Crystal	Space group	Case	Method	Remark	Result
monoclinic HfPdSe4	P2/m, monoclinic	-	rev-vdW-DF2	-	electronic density of states near the Fermi level (within about 0.2 eV) 0.263 states/eV per atom
monoclinic PdNi3Ge2Si2	Pm, monoclinic	-	PBE+rVV10L	-	electronic density of states near the Fermi level (within about 0.2 eV) 0.287 states/eV per atom
trigonal ZnGeNAs	P3m1, trigonal	at 5 GPa	PBE	-	electronic density of states near the Fermi level (within about 0.2 eV) 0.510 states/eV per atom
δ-HfN	-	+2.25% biaxial strain in the (001) plane, other dimensions held	PBE	-	electronic density of states near the Fermi level (within about 0.2 eV) 0.329 states/eV per atom; mean Fermi velocity ⟨v_F⟩ 10.10 10⁵ m/s; E_strain 23.47 meV/atom; average in-plane stress (σ_xx + σ_yy)/2 (tensile > 0) 13.26 GPa
rhombohedral PdCo3Si4	R3, rhombohedral	-	PBEsol	-	electronic density of states near the Fermi level (within about 0.2 eV) 0.435 states/eV per atom
corundum-type Ti2O3	R-3c, rhombohedral	-	PBEsol	doubtful	electronic density of states near the Fermi level (within about 0.2 eV) 0.409 states/eV per atom
trigonal GeSn2	P-3m1, trigonal	at 3 GPa	PBE	-	electronic density of states near the Fermi level (within about 0.2 eV) 0.086 states/eV per atom
hexagonal NiCo2SiGe	P-6m2, hexagonal	+3% biaxial strain in the (0001) plane	PBE	-	electronic density of states near the Fermi level (within about 0.2 eV) 1.073 states/eV per atom; E_strain 26.34 meV/atom; average in-plane stress (σ_xx + σ_yy)/2 (tensile > 0) 10.62 GPa
AlB2-type YB2	-	-	LDA	-	electronic density of states near the Fermi level (within about 0.2 eV) 0.334 states/eV per atom; mean Fermi velocity ⟨v_F⟩ 5.971 10⁵ m/s
SnNbS2Se2	P3m1	-	r2SCAN+rVV10	-	electronic density of states near the Fermi level (within about 0.2 eV) 0.392 states/eV per atom
hexagonal WVS2Te2	P-6m2, hexagonal	-	LDA	-	electronic density of states near the Fermi level (within about 0.2 eV) 0.671 states/eV per atom; spin polarization near the Fermi level -5.02 %; largest local magnetic moment (spin contribution) 0.413 μ_B
rutile-type CrO2	-	-	LDA	-	electronic density of states near the Fermi level (within about 0.2 eV) 0.286 states/eV per atom; spin polarization near the Fermi level 98.90 %; largest local magnetic moment (spin contribution) 1.682 μ_B
tetragonal Sr2TiRuO6	I4/m, tetragonal	+2.4% biaxial strain in the (001) plane, other dimensions held	rev-vdW-DF2	-	electronic density of states near the Fermi level (within about 0.2 eV) 0.280 states/eV per atom; spin polarization near the Fermi level -69.85 %; largest local magnetic moment (spin contribution) 1.379 μ_B
β-AgMgSb	-	-	PBEsol	-	electronic density of states near the Fermi level (within about 0.2 eV) 0.339 states/eV per atom
HfNiTi2Si4	P4/mmm	-	optB88-vdW	-	electronic density of states near the Fermi level (within about 0.2 eV) 0.590 states/eV per atom
tetragonal SrNbO3	P4/mbm, tetragonal	-	LDA	-	electronic density of states near the Fermi level (within about 0.2 eV) 0.244 states/eV per atom